Computed values

vdW-DF2 gives phenakite-type lithium orthomolybdate a calculated band gap of 4.11 eV. r2SCAN+rVV10 gives half-Heusler niobium iron antimonide a volume of 17.2 Å³/atom.